With GGA-PBEsol, we obtain for Ca2ZnO2Br2 (C2/m) an isotropic aggregate VS of 1.987 km s⁻¹ and a Debye temperature from elastic wave velocities of 249.3 K.
Calculations on α-Cu4Ti with GGA-PBEsol yield a DOS within ~0.2 eV of EF of 0.514 states/eV per atom, a GH of 57.57 GPa, an E_Hill of 154.6 GPa, a C11 of 215.7 GPa, a C12 of 121.1 GPa and a C13 of 151.1 GPa.
With HSE03, we obtain for CrRb2F5 (P4/mmm) a total magnetic moment per atom of 0.00 μB/atom.
Calculations on rock-salt GaN (Fm-3m) (-3% biaxial strain in the (111) plane, other dimensions held) with MS2 yield an energy relative to the unstrained structure of 39.62 meV atom⁻¹ and an average in-plane normal stress (+ tensile, − compressive) of -23.26 GPa.
Calculations on BaWO4 (barium tungstate) (I41/amd) with GGA-PBEsol yield a static relative permittivity of 7.2. Experimentally, BaWO4 (I41/a) has a static permittivity of 8.2 (ceramic, microwave frequency, sintered).
Calculations on Ca3As2 (calcium arsenide) (P-3m1) with LDA yield a calculated bandgap of 0.76 eV.
With HSE, we obtain for ZnLa2Mg (Fm-3m) a C44 of 35.04 GPa, a VRH Poisson's ratio of 0.261, a polycrystalline longitudinal elastic wave velocity vl of 3.632 km s⁻¹, an isotropic aggregate VS of 2.066 km s⁻¹ and a Debye temperature from elastic wave velocities of 222.5 K.
With DD-r²SCANH, we obtain for AlGa3GeO8 (Cm) a calculated bandgap of 6.16 eV.
Calculations on AgAlSe2 (silver aluminum selenide) (Pmn21) with r²SCAN yield a highest Γ-point phonon frequency of the simulation cell of 435.9 1/cm.
With HSE12s, we obtain for Ba2Au4ZnGaIn2 (C222) (+2% biaxial strain in the (001) plane) (remark: doubtful) a DOS within ~0.2 eV of EF of 0.469 states/eV per atom.
With BEEF-vdW, we obtain for Pd8MoCr (P4/m) (remark: not the ground state) a ΔHf of -0.06 eV per atom.
Calculations on AlZnAu2Mg (P3m1) with r²SCAN-L yield a ΔHf of -0.36 eV per atom.
Calculations on Al2In3N2P3 (R3m) (-1.2% uniaxial strain along [1-100]) with vdW-DF-cx yield a calculated bandgap of 0.00 eV.
Calculations on BiBa2Cs2Sb (P-4m2) with HSE yield a calculated bandgap of 1.18 eV.
Calculations on Al3GaPSb3 (Pm) with LDA (remark: doubtful) yield a harmonic average of the effective mass of holes over crystal directions of 0.310 m_e.
Calculations on Ni3Ti2ZrSi3 (P3m1) with HSE (remark: without LO-TO splitting) yield a highest-frequency Γ mode without LO–TO splitting of 363 1/cm.
With r²SCAN+rVV10, we obtain for IrCo3GeSi3 (R3) a ΔHf of -0.40 eV per atom.
Calculations on Pt3V5 (P-4m2) with LAK (remark: doubtful: it includes the strain energy of another functional's geometry) yield a ΔHf of -0.47 eV per atom.
Calculations on Cu2GeTe3 (copper germanium telluride) (Imm2) (+2% biaxial strain in the (010) plane, other dimensions held) with GGA-PBEsol yield a lowest optical-branch frequency at the BZ center (negative for an imaginary mode) of 49.52 1/cm.
Calculations on LiCuGa2Se2S2 (C2) (+1.2% biaxial strain in the (010) plane) with r²SCAN yield a mean atomic volume of 20.9 A^3/atom.
With SevenNet-l3i5 (machine-learned potential), we obtain for Cs2Ga2As2O (C2/m) (+4.5% shear strain between [100] and [010]) (remark: without LO-TO splitting) a highest-frequency Γ mode without LO–TO splitting of 441 1/cm.
Calculations on BiAuAs (P3m1) with r²SCAN (remark: without LO-TO splitting) yield a highest-frequency Γ mode without LO–TO splitting of 140 1/cm.
With MACE-MPA-0 (machine-learned potential), we obtain for Mn2YbSb2 (P-3m1) (remark: not the ground state) a lowest optical-branch frequency at the BZ center (negative for an imaginary mode) of 59.29 1/cm.
With GGA-PBEsol, we obtain for Ga3AlS6 (P1) a mean atomic volume of 21.3 A^3/atom.
Calculations on Hg3SSe2 (P3m1) (-2.4% uniaxial strain along [11-20]) with r²SCAN yield a lowest optical-branch frequency at the BZ center (negative for an imaginary mode) of 15.06 1/cm.
Calculations on Al7P2Bi3Sb2 (R3m) with r²SCAN yield a mean atomic volume of 27.8 A^3/atom.
With HSE06+D3, we obtain for LaBrI2 (Cmcm) (+3% biaxial strain in the (010) plane) a mean atomic volume of 39.8 A^3/atom.
With AM05, we obtain for Al5PtWTi (Pmm2) a ΔHf of -0.41 eV per atom.
Calculations on Ba2SbAs3Bi2 (P1) with PET-OMat-S (machine-learned potential) yield an isotropic aggregate VS of 1.315 km s⁻¹ and a Debye temperature from elastic wave velocities of 134.7 K.
Calculations on Sn3HfS6Se2 (C2/m) with GGA-PBEsol (remark: without LO-TO splitting) yield a highest-frequency Γ mode without LO–TO splitting of 308 1/cm.
Calculations on Nb2Ti3Ir (R-3m) (on the lattice of Zr2Ti3Ir) with revTPSS yield a DOS within ~0.2 eV of EF of 1.039 states/eV per atom.
With r²SCAN, we obtain for AlGa4YP6 (P3m1) (remark: doubtful) a me* of 1.05 m_e.